DFT results

Q: What does PET-OMAD-S (machine-learned potential) give for ScGaSe2Te (space group Imm2)?
A: The energy of mixing from Sc2Se2Te and Ga2Se2Te in the Immm structure is 67.61 meV/atom.

Task: estimate the PBEsol result for LaNiCuSi2 (space group I-4m2).
Answer: resistivity at 300 K 13.7 μΩ cm

Q: What does SevenNet-0 (machine-learned potential) give for Co2In2Ge (space group P-3m1) (remark: without LO-TO splitting)?
A: The top optical phonon is 174 cm⁻¹.

Q: What does OFR2 give for ordered Ta0.2Nb0.8N (space group Amm2)?
A: The density of states within about 0.2 eV of the Fermi level is 0.088 states/eV per atom.

Q: What does HISS+SOC give for K2ZnPbO4 (space group P2/m) (on the lattice of K2CdPbO4) (remark: doubtful: the k-points may have missed a band edge, or a crossing of bands)?
A: The calculated band gap is 3.22 eV.

Task: estimate the r2SCAN result for InAl2P2As (space group P3m1).
Answer: lattice constant a 4.007 Å, lattice constant c 9.887 Å, density 3.691 g/cm³, mean distance to the nearest neighbour 2.431 Å, shortest distance from As to its first shell of neighbours 2.436 Å and longest distance from As to its first shell of neighbours 2.551 Å

Q: What does PBEsol give for Au2Ag2SnSb (space group I4mm) (on the lattice of Au2Cu2SnSb)?
A: The lowest optical phonon at the zone centre (negative if imaginary) is 53.33 cm⁻¹.

Task: estimate the PBEsol result for Na2AgScCl6 (space group R-3).
Answer: elastic constant C33 47.03 GPa, elastic constant C44 10.55 GPa, highest zone-centre vibration of the computed cell 285.9 cm⁻¹, energy of mixing from Na3ScCl6 and Ag3ScCl6 in the R-3 structure 3.385 meV/atom, Poisson's ratio (Hill average) 0.371 and longitudinal speed of sound in a polycrystal 3.915 km/s

Task: estimate the evGW0@r2SCAN result for AgGaSTe (space group I212121).
Answer: calculated band gap 1.63 eV

Task: estimate the PET-OMat-S (machine-learned potential) result for Ir2CuAgAl4 (space group C222).
Answer: shear modulus (Hill average) 87.84 GPa, Young's modulus (Hill average) 224.6 GPa, Poisson's ratio (Hill average) 0.278, longitudinal speed of sound in a polycrystal 5.441 km/s, transverse speed of sound in a polycrystal 3.015 km/s and elastic Debye temperature 412.4 K

Task: estimate the DD-RSH-CAM result for magnesium hafnate (MgHfO3) (space group R3c).
Answer: calculated band gap 8.42 eV

Task: estimate the PBEsol result for molybdenum monophosphide (MoP) (space group Cmcm).
Answer: density of states within about 0.2 eV of the Fermi level 0.614 states/eV per atom and mean Fermi velocity 5.097 10⁵ m/s

Q: What does MACE-MPA-0 (machine-learned potential) give for ScCd3AlO6 (space group R3m) (remark: without LO-TO splitting)?
A: The top optical phonon is 634 cm⁻¹.

Task: estimate the rev-vdW-DF2 result for Au3BiS4 (space group I-42m).
Answer: volume 24.8 Å³ per atom

Task: estimate the r2SCAN+D3(BJ) result for GaSCl (space group R3m) (remark: doubtful: two programs disagree under rev-vdW-DF2).
Answer: lattice thermal conductivity along the c axis at 300 K 1.569 W/(m K)

Q: What does r2SCAN give for GeTi3O8 (space group P2/m)?
A: The bulk modulus is 237 GPa.

Task: estimate the r2SCAN result for MgMo2Se4 (space group Fd-3m) (remark: not the ground state).
Answer: largest spin moment on one atom 2.481 μB

Task: estimate the r2SCAN result for CuNiCrS4 (space group I222) (remark: doubtful: it includes the strain energy of another functional's geometry).
Answer: energy of mixing from Cu2CrS4 and Ni2CrS4 in the I-42m structure 7.208 meV/atom

Task: estimate the r2SCAN result for CrGeF6 (space group R-3).
Answer: shear modulus (Hill average) 23.07 GPa, Young's modulus (Hill average) 53.82 GPa, largest spin moment on one atom 3.354 μB, Poisson's ratio (Hill average) 0.167, longitudinal speed of sound in a polycrystal 3.823 km/s and transverse speed of sound in a polycrystal 2.418 km/s

Q: What does PBEsol give for BaSrPCl (space group R3m) (remark: doubtful)?
A: The mean electronic relative permittivity is 5.780, the mean lattice thermal conductivity at 300 K is 1.625 W/(m K), the lattice thermal conductivity across the c axis at 300 K is 2.038 W/(m K), the lattice thermal conductivity along the c axis at 300 K is 0.801 W/(m K), the mean lattice thermal conductivity at 300 K with a single isotope of each element is 1.633 W/(m K) and the long-wavelength refractive index (mean over directions) is 2.404.

Q: What does HSE06 give for WPtRh (space group P4/nmm)?
A: The lowest optical phonon at the zone centre (negative if imaginary) is 42.82 cm⁻¹.

Q: What does MACE-MPA-0 (machine-learned potential) give for TiMo2Pt (space group P42/mmc)?
A: The bulk modulus is 244 GPa.

Task: estimate the vdW-DF3-opt1 result for AuZn2Ga (space group P4/mmm).
Answer: density of states within about 0.2 eV of the Fermi level 0.283 states/eV per atom

Q: What does PBEsol give for CsRbCaBrI3 (space group Imm2) (remark: without LO-TO splitting)?
A: The top optical phonon is 218 cm⁻¹.

Task: estimate the PBEsol result for GaAl4AsSb4 (space group R3m) (-3% biaxial strain in the (0001) plane).
Answer: volume 26.7 Å³ per atom

Q: What does r2SCAN+SOC give for In2SeBr2Cl2 (space group Fmmm)?
A: The volume is 32.7 Å³ per atom.

Task: estimate the r2SCAN result for AcLaTl2Se3S (space group Pm).
Answer: hole mass (harmonic mean over directions) 0.375 m_e, highest zone-centre vibration of the computed cell 205.4 cm⁻¹ and energy of mixing from AcLaTl2Se4 and AcLaTl2S4 in the P2/m structure 2.885 meV/atom

Task: estimate the WC+SOC result for LaScS2 (space group R-3m) (on the lattice of LaYS2).
Answer: density of states within about 0.2 eV of the Fermi level 0.625 states/eV per atom and mean Fermi velocity 5.005 10⁵ m/s

Q: What does r2SCAN give for CsRbZn2I6 (space group Cm)?
A: The energy of formation is -1.29 eV per atom.

Task: estimate the HSE06+BSE result for SrBiF5 (space group C2/c).
Answer: binding energy of the lowest direct exciton 1.120 eV, energy of the lowest bright exciton 4.921 eV and refractive index at 589 nm with excitons 1.823

Q: What does HSE06 give for MgCoGa (space group I4mm) (remark: doubtful)?
A: The bulk modulus is 72 GPa.

Q: What does r2SCAN+SOC give for Ti2Au2In3Ga (space group Fmmm)?
A: The volume is 18.3 Å³ per atom.